r2SCAN+rVV10 with HSE06 band edges run on AlSb, Pd_Al, in the growth that favours it most, with chemical potentials relative to the elements of -1.36 eV for Pd and -0.48 eV for Al (remark: not checked against measurements) finished: formation energy with Fermi level at valence band top (charge 0) = 2.65 eV, formation energy with Fermi level at valence band top (charge -1) = 3.44 eV, formation energy with Fermi level at valence band top (charge -2) = 4.68 eV, formation energy with Fermi level at valence band top (charge -3) = 6.41 eV, formation energy with Fermi level in mid gap = 2.56 eV
PBEsol on HSE06 geometries run on diamond-cubic Ge (Fd-3m), Ga on Ge's site next to S on Ge's site, at the measured lattice, charge 0, spin 1/2, about C3v symmetry (remark: the cell is far too small for this state; sensitive to the k-mesh) finished: net spin on all the Ga atoms = 0.01 electrons, net spin on all the Ge atoms = 0.94 electrons, net spin on all the S atoms = 0.05 electrons